Relaxed structures from a DFT study of Rh(MeCp)(chd) adsorbed on Rh(111) precovered with 5.7 NH per nm²

They can include metastable forms and reference structures, such as a clean host or a free molecule. Learned potentials proposed many of the starting structures, and made any amorphous part.

A slab (C12H24N9Rh101), relaxed in rev-vdW-DF2 with the first 50 atoms held:
146
Lattice="13.4753 0 0 -6.7377 11.67 0 0 0 30" pbc="T T F"
Rh 0 1.556 6
Rh 2.695 1.556 6
Rh 5.39 1.556 6
Rh 8.085 1.556 6
Rh 10.78 1.556 6
Rh -1.347 3.89 6
Rh 1.348 3.89 6
Rh 4.043 3.89 6
Rh 6.738 3.89 6
Rh 9.433 3.89 6
Rh -2.695 6.224 6
Rh 0 6.224 6
Rh 2.695 6.224 6
Rh 5.39 6.224 6
Rh 8.085 6.224 6
Rh -4.043 8.558 6
Rh -1.347 8.558 6
Rh 1.348 8.558 6
Rh 4.043 8.558 6
Rh 6.738 8.558 6
Rh -5.39 10.892 6
Rh -2.695 10.892 6
Rh 0 10.892 6
Rh 2.695 10.892 6
Rh 5.39 10.892 6
Rh 1.348 0.778 8.2
Rh 4.043 0.778 8.2
Rh 6.738 0.778 8.2
Rh 9.433 0.778 8.2
Rh 12.128 0.778 8.2
Rh 0 3.112 8.2
Rh 2.695 3.112 8.2
Rh 5.39 3.112 8.2
Rh 8.085 3.112 8.2
Rh 10.78 3.112 8.2
Rh -1.347 5.446 8.2
Rh 1.348 5.446 8.2
Rh 4.043 5.446 8.2
Rh 6.738 5.446 8.2
Rh 9.433 5.446 8.2
Rh -2.695 7.78 8.2
Rh 0 7.78 8.2
Rh 2.695 7.78 8.2
Rh 5.39 7.78 8.2
Rh 8.085 7.78 8.2
Rh -4.043 10.114 8.2
Rh -1.347 10.114 8.2
Rh 1.348 10.114 8.2
Rh 4.043 10.114 8.2
Rh 6.738 10.114 8.2
Rh 2.701 -0.001 10.329
Rh 4.044 2.329 10.334
Rh 0.003 4.666 10.324
Rh -4.045 7.007 10.349
Rh 4.037 6.999 10.337
Rh 0.004 9.335 10.341
Rh 0.005 0.003 10.374
Rh 8.088 -0.001 10.361
Rh -1.346 2.339 10.352
Rh 1.361 2.323 10.424
Rh 6.737 2.326 10.382
Rh 9.434 2.331 10.384
Rh 2.694 4.657 10.395
Rh 5.386 4.66 10.39
Rh 8.08 4.678 10.355
Rh 10.775 4.67 10.372
Rh -1.342 6.998 10.373
Rh 1.352 7.002 10.383
Rh 6.725 7.007 10.379
Rh -2.697 9.338 10.392
Rh 2.702 9.33 10.428
Rh 5.381 9.342 10.355
Rh 8.082 9.336 10.375
Rh -1.333 11.664 10.419
Rh 4.032 11.662 10.381
Rh -2.739 6.231 12.501
Rh 6.734 8.572 12.549
Rh -0.025 1.566 12.598
Rh 5.365 1.565 12.589
Rh 10.818 1.591 12.594
Rh -1.401 3.926 12.62
Rh 1.322 3.895 12.597
Rh 4.038 3.894 12.576
Rh 6.757 3.937 12.612
Rh 9.462 3.915 12.607
Rh -0.01 6.217 12.599
Rh 2.68 6.22 12.579
Rh 5.42 6.18 12.61
Rh 8.076 6.273 12.587
Rh -4.061 8.529 12.605
Rh -1.4 8.525 12.584
Rh 1.316 8.528 12.595
Rh -5.368 10.892 12.55
Rh -2.711 10.879 12.592
Rh 2.655 10.909 12.574
Rh 8.081 1.599 12.706
Rh 5.367 10.92 12.715
Rh 2.64 1.583 12.782
Rh 4.009 8.558 12.768
Rh -0.047 10.906 12.774
N -0.027 4.66 13.822
N 4.032 6.859 13.839
N -0.062 9.209 13.841
N 8.153 0.016 13.884
N 12.126 0.865 13.885
N 4.115 2.413 13.854
N 8.101 3.224 13.873
N 5.484 9.33 13.871
N -4.07 11.561 13.859
H -0.026 4.652 14.849
H 12.122 0.91 14.911
H 4.165 2.44 14.88
H 8.085 3.234 14.9
H 7.604 6.466 14.901
H 4.037 6.795 14.864
C -4.518 8.286 14.934
H -5.25 9.091 14.863
H -0.034 9.153 14.867
H 5.527 9.288 14.898
H -4.072 11.517 14.886
H 1.459 11.653 14.911
C 8.615 6.879 15
H -0.61 6.78 15.334
C -3.196 8.424 15.513
C 9.754 6.188 15.551
H -2.647 9.361 15.593
H 9.841 5.109 15.666
C -2.666 7.128 15.811
C -1.263 6.825 16.226
H -1.204 5.861 16.752
H -0.872 7.602 16.901
Rh -4.334 7.541 17.186
H 6.763 6.859 18.575
H 7.435 9.348 18.554
H 8.676 5.212 18.697
H -3.566 9.818 18.666
C 7.788 7.176 18.774
C 8.161 8.561 18.765
C 8.888 6.268 18.895
C -3.907 8.799 18.876
H -2.6 5.898 19.602
H -1.998 8.13 19.58
C -3.46 6.531 19.871
C -3.057 8.02 19.858
H 9.707 6.216 20.886
H -3.156 8.463 20.867

A slab (C12H24N9Rh101), relaxed in rev-vdW-DF2 with the first 50 atoms held:
146
Lattice="13.4753 0 0 -6.7377 11.67 0 0 0 30" pbc="T T F"
Rh 0 1.556 6
Rh 2.695 1.556 6
Rh 5.39 1.556 6
Rh 8.085 1.556 6
Rh 10.78 1.556 6
Rh -1.347 3.89 6
Rh 1.348 3.89 6
Rh 4.043 3.89 6
Rh 6.738 3.89 6
Rh 9.433 3.89 6
Rh -2.695 6.224 6
Rh 0 6.224 6
Rh 2.695 6.224 6
Rh 5.39 6.224 6
Rh 8.085 6.224 6
Rh -4.043 8.558 6
Rh -1.347 8.558 6
Rh 1.348 8.558 6
Rh 4.043 8.558 6
Rh 6.738 8.558 6
Rh -5.39 10.892 6
Rh -2.695 10.892 6
Rh 0 10.892 6
Rh 2.695 10.892 6
Rh 5.39 10.892 6
Rh 1.348 0.778 8.2
Rh 4.043 0.778 8.2
Rh 6.738 0.778 8.2
Rh 9.433 0.778 8.2
Rh 12.128 0.778 8.2
Rh 0 3.112 8.2
Rh 2.695 3.112 8.2
Rh 5.39 3.112 8.2
Rh 8.085 3.112 8.2
Rh 10.78 3.112 8.2
Rh -1.347 5.446 8.2
Rh 1.348 5.446 8.2
Rh 4.043 5.446 8.2
Rh 6.738 5.446 8.2
Rh 9.433 5.446 8.2
Rh -2.695 7.78 8.2
Rh 0 7.78 8.2
Rh 2.695 7.78 8.2
Rh 5.39 7.78 8.2
Rh 8.085 7.78 8.2
Rh -4.043 10.114 8.2
Rh -1.347 10.114 8.2
Rh 1.348 10.114 8.2
Rh 4.043 10.114 8.2
Rh 6.738 10.114 8.2
Rh 0 0.001 10.334
Rh 6.736 2.335 10.347
Rh 2.683 0.006 10.384
Rh 5.387 0.008 10.37
Rh 10.782 0 10.366
Rh -1.347 2.332 10.387
Rh 1.342 2.328 10.361
Rh 4.049 2.337 10.365
Rh 9.432 2.334 10.352
Rh -2.692 4.673 10.362
Rh -0.001 4.669 10.385
Rh 2.69 4.676 10.363
Rh 5.385 4.664 10.383
Rh 8.083 4.667 10.369
Rh -4.041 7.007 10.354
Rh -1.347 7.006 10.4
Rh 1.339 7.003 10.354
Rh 4.035 7.002 10.371
Rh 6.739 6.997 10.363
Rh -2.713 9.337 10.372
Rh 0.006 9.33 10.359
Rh 2.691 9.332 10.388
Rh 5.389 9.341 10.356
Rh 8.077 9.34 10.397
Rh 1.345 11.665 10.386
Rh 9.426 3.903 12.495
Rh -0.038 1.58 12.611
Rh 2.753 1.558 12.62
Rh 5.411 1.582 12.614
Rh 10.764 1.603 12.613
Rh 1.36 3.833 12.604
Rh -1.339 3.862 12.613
Rh 4.025 3.956 12.619
Rh 6.726 3.954 12.595
Rh 2.678 6.242 12.602
Rh 5.373 6.217 12.629
Rh 8.086 6.194 12.618
Rh 6.712 8.545 12.594
Rh -4.092 8.567 12.619
Rh -1.361 8.624 12.585
Rh 1.383 8.589 12.607
Rh 4.057 8.619 12.619
Rh -5.35 10.892 12.61
Rh -2.725 10.933 12.642
Rh -0.019 10.857 12.598
Rh 2.7 10.879 12.635
Rh 5.4 10.911 12.607
Rh 8.082 1.558 12.683
Rh -2.695 6.24 12.719
Rh 0 6.231 12.714
N 0.024 0.008 13.806
N 6.703 2.423 13.831
N 2.716 3.113 13.849
N 5.372 7.787 13.845
N 9.484 0.771 13.856
N -1.357 5.365 13.895
N 9.352 7.037 13.865
N 1.413 7.066 13.855
N -1.377 10.144 13.856
H 0.004 0.008 14.832
H 9.455 0.828 14.888
H 6.74 2.432 14.862
H 2.691 3.121 14.875
H 8.875 3.757 14.852
H -1.367 5.347 14.923
H 1.489 7.098 14.879
H 9.298 7.054 14.891
H 5.389 7.809 14.871
H -1.359 10.125 14.883
H 0.59 11.529 15.315
H 10.93 2.522 15.783
C 9.079 3.71 15.932
C 7.358 0.176 16.359
C 10.22 3.022 16.449
H 5.558 1.512 16.532
H 7.197 4.542 16.566
C 8.173 4.198 16.93
C 6.444 1.074 16.993
Rh 8.44 2.074 17.132
H 2.447 10.817 17.151
C 1.603 11.482 17.321
C 10.248 2.95 17.881
H 8.92 5.955 17.935
C 8.688 4.898 18.172
H 10.971 2.254 18.322
C 6.817 1.225 18.381
C 8.001 0.451 18.566
C 9.928 4.17 18.723
H -2.669 4.844 18.745
H 7.888 4.927 18.928
H 5.548 2.849 19.003
C 6.047 1.966 19.427
H 8.549 0.355 19.501
H 9.76 3.856 19.765
H 5.266 1.325 19.87
H 6.703 2.305 20.241

A slab (C12H24N9Rh101), relaxed in rev-vdW-DF2 with the first 50 atoms held:
146
Lattice="13.4753 0 0 -6.7377 11.67 0 0 0 30" pbc="T T F"
Rh 0 1.556 6
Rh 2.695 1.556 6
Rh 5.39 1.556 6
Rh 8.085 1.556 6
Rh 10.78 1.556 6
Rh -1.347 3.89 6
Rh 1.348 3.89 6
Rh 4.043 3.89 6
Rh 6.738 3.89 6
Rh 9.433 3.89 6
Rh -2.695 6.224 6
Rh 0 6.224 6
Rh 2.695 6.224 6
Rh 5.39 6.224 6
Rh 8.085 6.224 6
Rh -4.043 8.558 6
Rh -1.347 8.558 6
Rh 1.348 8.558 6
Rh 4.043 8.558 6
Rh 6.738 8.558 6
Rh -5.39 10.892 6
Rh -2.695 10.892 6
Rh 0 10.892 6
Rh 2.695 10.892 6
Rh 5.39 10.892 6
Rh 1.348 0.778 8.2
Rh 4.043 0.778 8.2
Rh 6.738 0.778 8.2
Rh 9.433 0.778 8.2
Rh 12.128 0.778 8.2
Rh 0 3.112 8.2
Rh 2.695 3.112 8.2
Rh 5.39 3.112 8.2
Rh 8.085 3.112 8.2
Rh 10.78 3.112 8.2
Rh -1.347 5.446 8.2
Rh 1.348 5.446 8.2
Rh 4.043 5.446 8.2
Rh 6.738 5.446 8.2
Rh 9.433 5.446 8.2
Rh -2.695 7.78 8.2
Rh 0 7.78 8.2
Rh 2.695 7.78 8.2
Rh 5.39 7.78 8.2
Rh 8.085 7.78 8.2
Rh -4.043 10.114 8.2
Rh -1.347 10.114 8.2
Rh 1.348 10.114 8.2
Rh 4.043 10.114 8.2
Rh 6.738 10.114 8.2
Rh 0 0 10.333
Rh 2.683 0.006 10.384
Rh 5.388 0.008 10.37
Rh 8.084 -0.001 10.39
Rh 10.782 -0.001 10.364
Rh 1.342 2.329 10.361
Rh 4.049 2.337 10.365
Rh 6.739 2.335 10.352
Rh 9.43 2.334 10.356
Rh 12.127 2.327 10.382
Rh -2.695 4.671 10.361
Rh 0 4.669 10.381
Rh 2.69 4.676 10.362
Rh 5.388 4.664 10.387
Rh 8.082 4.667 10.371
Rh -4.042 7.007 10.353
Rh -1.347 7.006 10.4
Rh 1.34 7.004 10.353
Rh 4.036 7.002 10.37
Rh 6.74 6.997 10.364
Rh -2.713 9.338 10.371
Rh 0.005 9.333 10.358
Rh 2.691 9.333 10.386
Rh 5.39 9.341 10.356
Rh 8.077 9.34 10.398
Rh 9.424 3.903 12.499
Rh -0.037 1.581 12.606
Rh 2.75 1.56 12.62
Rh 5.41 1.585 12.607
Rh 10.758 1.599 12.603
Rh 1.359 3.837 12.607
Rh -1.338 3.864 12.591
Rh 4.023 3.958 12.618
Rh 6.726 3.952 12.604
Rh 2.681 6.245 12.601
Rh 5.374 6.219 12.629
Rh 8.089 6.193 12.628
Rh 6.713 8.546 12.595
Rh -4.09 8.569 12.619
Rh -1.36 8.627 12.582
Rh 1.384 8.595 12.601
Rh 4.058 8.62 12.618
Rh -5.352 10.894 12.612
Rh -2.726 10.934 12.64
Rh -0.017 10.861 12.601
Rh 2.701 10.882 12.63
Rh 5.4 10.913 12.608
Rh 8.075 1.565 12.722
Rh -2.696 6.239 12.713
Rh 0.005 6.234 12.723
N 0.022 0.012 13.807
N 5.372 7.788 13.844
N 9.487 0.763 13.867
N 6.679 2.426 13.854
N 2.716 3.114 13.85
N -1.362 5.352 13.876
N 9.36 7.042 13.867
N 1.425 7.081 13.852
N -1.376 10.149 13.854
H -0.004 0.011 14.835
H 9.524 0.776 14.893
H 6.623 2.449 14.88
H 2.699 3.117 14.877
H -1.39 5.269 14.907
H 1.52 7.134 14.875
H 9.32 7.07 14.894
H 5.383 7.81 14.87
H -1.353 10.134 14.88
H 10.19 3.975 15.209
H -1.276 2.461 15.27
H -1.069 7.419 15.43
H 0.742 5.222 15.689
C 10.505 3.473 16.132
C 11.603 2.548 16.189
H 11.011 0.49 16.505
C -0.957 7.57 16.515
H -0.237 8.397 16.65
C 0.371 5.304 16.712
H -1.924 7.909 16.916
C 11.537 1.302 17.047
H 12.562 0.933 17.216
C -0.479 6.342 17.228
C 9.938 3.791 17.406
Rh -1.47 4.25 17.426
H 9.181 4.569 17.521
H 1.361 3.538 17.713
C 0.706 4.402 17.783
C 10.851 1.611 18.391
H 9.911 1.036 18.495
C 10.552 3.094 18.5
C -0.72 6.033 18.599
C 0.018 4.848 18.946
H 11.491 1.305 19.232
H -1.331 6.622 19.28
H 10.307 3.451 19.506
H 0.049 4.38 19.926

A slab (C12H24N9Rh101), relaxed in rev-vdW-DF2 with the first 50 atoms held:
146
Lattice="13.4753 0 0 -6.7377 11.67 0 0 0 30" pbc="T T F"
Rh 0 1.556 6
Rh 2.695 1.556 6
Rh 5.39 1.556 6
Rh 8.085 1.556 6
Rh 10.78 1.556 6
Rh -1.347 3.89 6
Rh 1.348 3.89 6
Rh 4.043 3.89 6
Rh 6.738 3.89 6
Rh 9.433 3.89 6
Rh -2.695 6.224 6
Rh 0 6.224 6
Rh 2.695 6.224 6
Rh 5.39 6.224 6
Rh 8.085 6.224 6
Rh -4.043 8.558 6
Rh -1.347 8.558 6
Rh 1.348 8.558 6
Rh 4.043 8.558 6
Rh 6.738 8.558 6
Rh -5.39 10.892 6
Rh -2.695 10.892 6
Rh 0 10.892 6
Rh 2.695 10.892 6
Rh 5.39 10.892 6
Rh 1.348 0.778 8.2
Rh 4.043 0.778 8.2
Rh 6.738 0.778 8.2
Rh 9.433 0.778 8.2
Rh 12.128 0.778 8.2
Rh 0 3.112 8.2
Rh 2.695 3.112 8.2
Rh 5.39 3.112 8.2
Rh 8.085 3.112 8.2
Rh 10.78 3.112 8.2
Rh -1.347 5.446 8.2
Rh 1.348 5.446 8.2
Rh 4.043 5.446 8.2
Rh 6.738 5.446 8.2
Rh 9.433 5.446 8.2
Rh -2.695 7.78 8.2
Rh 0 7.78 8.2
Rh 2.695 7.78 8.2
Rh 5.39 7.78 8.2
Rh 8.085 7.78 8.2
Rh -4.043 10.114 8.2
Rh -1.347 10.114 8.2
Rh 1.348 10.114 8.2
Rh 4.043 10.114 8.2
Rh 6.738 10.114 8.2
Rh 2.693 -0.001 10.335
Rh 8.082 0 10.326
Rh -1.346 2.339 10.34
Rh 2.689 4.658 10.337
Rh 8.085 4.666 10.331
Rh -0.003 9.34 10.332
Rh 10.783 0.005 10.382
Rh 13.467 0.005 10.397
Rh 1.364 2.322 10.419
Rh 4.046 2.329 10.354
Rh 6.733 2.329 10.386
Rh 9.438 2.332 10.387
Rh 0.003 4.666 10.371
Rh 5.375 4.665 10.388
Rh 10.775 4.669 10.403
Rh -4.038 6.999 10.355
Rh -1.348 7.007 10.371
Rh 1.339 6.998 10.385
Rh 4.037 7.01 10.376
Rh 6.749 6.989 10.373
Rh -5.388 9.336 10.366
Rh -2.698 9.34 10.379
Rh 2.684 9.335 10.384
Rh 5.387 9.337 10.36
Rh -1.34 11.665 10.425
Rh 5.386 6.271 12.511
Rh 6.706 8.565 12.512
Rh -0.017 1.557 12.589
Rh 5.393 1.576 12.574
Rh 8.08 1.557 12.581
Rh 10.778 1.578 12.581
Rh 1.369 3.893 12.581
Rh 6.714 3.895 12.58
Rh 9.379 3.872 12.587
Rh -0.022 6.22 12.579
Rh 2.681 6.285 12.597
Rh 1.355 8.531 12.608
Rh -4.058 8.562 12.558
Rh -1.352 8.614 12.568
Rh 4.022 8.562 12.631
Rh -5.449 10.861 12.587
Rh -2.727 10.87 12.585
Rh 2.702 10.903 12.559
Rh 5.363 10.851 12.613
Rh -1.35 3.886 12.735
Rh 4.061 3.942 12.733
Rh -2.684 6.249 12.733
Rh 2.657 1.538 12.791
Rh 8.041 6.244 12.767
Rh -0.029 10.914 12.789
N 8.198 0.07 13.85
N 2.612 4.777 13.835
N 12.122 2.242 13.873
N 4.145 2.322 13.875
N 8.034 4.565 13.858
N -1.282 5.484 13.908
N -4.044 7.134 13.887
N -0.007 9.22 13.859
N -4.097 11.512 13.851
C 4.908 10.446 14.83
H 8.256 0.09 14.876
H 12.115 2.198 14.9
H 4.184 2.303 14.902
H 8.05 4.508 14.884
H 2.565 4.761 14.862
H -1.24 5.506 14.934
H 5.322 6.186 14.879
H -4.036 7.172 14.915
C 4.297 9.116 14.932
H -0.017 9.164 14.885
H 4.321 11.369 14.87
H -4.06 11.454 14.877
H 3.218 8.952 15.008
C 6.254 10.329 15.376
H 6.979 11.139 15.409
C 5.279 8.231 15.544
C 6.513 8.954 15.665
C 5.1 6.773 15.799
H 7.474 8.526 15.947
H 4.061 6.543 16.082
H 5.776 6.422 16.593
Rh 5.068 9.749 17.126
H 10.501 0.201 18.47
H 13.021 0.25 18.485
H 2.678 9.539 18.634
C 4.355 10.982 18.698
C 5.781 10.984 18.749
H 4.272 7.59 18.757
C 3.749 9.681 18.787
C 4.674 8.599 18.901
H 7.58 10.021 19.406
H 6.613 7.921 19.503
C 6.528 10.096 19.723
C 5.888 8.694 19.801
H 6.541 10.575 20.72
H 5.597 8.455 20.841

A slab (C12H24N9Rh101), relaxed in rev-vdW-DF2 with the first 50 atoms held:
146
Lattice="13.4753 0 0 -6.7377 11.67 0 0 0 30" pbc="T T F"
Rh 0 1.556 6
Rh 2.695 1.556 6
Rh 5.39 1.556 6
Rh 8.085 1.556 6
Rh 10.78 1.556 6
Rh -1.347 3.89 6
Rh 1.348 3.89 6
Rh 4.043 3.89 6
Rh 6.738 3.89 6
Rh 9.433 3.89 6
Rh -2.695 6.224 6
Rh 0 6.224 6
Rh 2.695 6.224 6
Rh 5.39 6.224 6
Rh 8.085 6.224 6
Rh -4.043 8.558 6
Rh -1.347 8.558 6
Rh 1.348 8.558 6
Rh 4.043 8.558 6
Rh 6.738 8.558 6
Rh -5.39 10.892 6
Rh -2.695 10.892 6
Rh 0 10.892 6
Rh 2.695 10.892 6
Rh 5.39 10.892 6
Rh 1.348 0.778 8.2
Rh 4.043 0.778 8.2
Rh 6.738 0.778 8.2
Rh 9.433 0.778 8.2
Rh 12.128 0.778 8.2
Rh 0 3.112 8.2
Rh 2.695 3.112 8.2
Rh 5.39 3.112 8.2
Rh 8.085 3.112 8.2
Rh 10.78 3.112 8.2
Rh -1.347 5.446 8.2
Rh 1.348 5.446 8.2
Rh 4.043 5.446 8.2
Rh 6.738 5.446 8.2
Rh 9.433 5.446 8.2
Rh -2.695 7.78 8.2
Rh 0 7.78 8.2
Rh 2.695 7.78 8.2
Rh 5.39 7.78 8.2
Rh 8.085 7.78 8.2
Rh -4.043 10.114 8.2
Rh -1.347 10.114 8.2
Rh 1.348 10.114 8.2
Rh 4.043 10.114 8.2
Rh 6.738 10.114 8.2
Rh 0 0.001 10.332
Rh 2.683 0.004 10.382
Rh 5.389 0.007 10.37
Rh 10.782 0 10.364
Rh 1.344 2.328 10.356
Rh 4.05 2.336 10.364
Rh 6.74 2.334 10.352
Rh 9.43 2.334 10.357
Rh 12.125 2.331 10.389
Rh -2.696 4.673 10.362
Rh -0.001 4.669 10.382
Rh 2.691 4.676 10.361
Rh 5.388 4.663 10.387
Rh 8.082 4.666 10.371
Rh -4.041 7.006 10.354
Rh -1.347 7.006 10.4
Rh 1.339 7.003 10.354
Rh 4.035 7.001 10.37
Rh 6.739 6.996 10.364
Rh -2.713 9.337 10.37
Rh 0.006 9.332 10.36
Rh 2.691 9.332 10.387
Rh 5.389 9.341 10.354
Rh 8.076 9.339 10.396
Rh 1.347 11.669 10.39
Rh 9.423 3.903 12.501
Rh -0.034 1.585 12.6
Rh 2.75 1.557 12.614
Rh 5.41 1.583 12.604
Rh 10.755 1.599 12.606
Rh 1.36 3.834 12.599
Rh -1.344 3.869 12.598
Rh 4.024 3.957 12.62
Rh 6.726 3.951 12.603
Rh 2.679 6.242 12.601
Rh 5.373 6.218 12.628
Rh 8.087 6.192 12.622
Rh 6.713 8.545 12.594
Rh -4.091 8.569 12.615
Rh -1.359 8.625 12.584
Rh 1.384 8.589 12.605
Rh 4.058 8.62 12.619
Rh -5.346 10.89 12.611
Rh -2.724 10.933 12.638
Rh -0.016 10.859 12.6
Rh 2.7 10.879 12.628
Rh 5.399 10.912 12.605
Rh 8.075 1.563 12.727
Rh -2.696 6.24 12.718
Rh 0.002 6.231 12.716
N 0.027 0.013 13.788
N 2.716 3.107 13.843
N 5.372 7.787 13.845
N 9.488 0.755 13.872
N 6.675 2.425 13.854
N -1.357 5.368 13.896
N 9.353 7.043 13.863
N 1.416 7.067 13.856
N -1.375 10.148 13.854
H -0.018 0.064 14.816
H 9.513 0.745 14.899
H 6.61 2.448 14.879
H 2.681 3.079 14.868
H -1.37 5.365 14.924
H 1.497 7.102 14.88
H 9.301 7.071 14.889
H 5.388 7.81 14.87
H -1.353 10.133 14.88
H 11.52 2.634 15.319
H 0.412 3.872 15.674
C -1.143 2.275 15.949
C 0.118 2.93 16.133
H 11.584 0.269 16.675
C 12.363 1.029 16.662
C 0.912 2.12 16.991
C 0.154 0.951 17.346
H 1.918 2.34 17.343
H -5.611 10.712 17.488
H 10.194 4.286 17.75
Rh -0.999 2.688 18.105
C -6.089 11.457 18.146
C 10.694 3.78 18.584
H 6.562 10.958 18.675
H 9.136 2.329 18.835
H -1.274 5.415 18.809
H 1.394 0.102 18.89
C -1.62 4.428 19.124
C 9.786 2.95 19.471
C -0.844 3.601 20.001
H 9.112 3.618 20.041
C 12.1 2.281 20.179
H 10.379 1.004 20.266
C 10.618 2.068 20.419
H 0.124 3.922 20.389
H -0.714 1.55 20.659
H 10.377 2.288 21.476
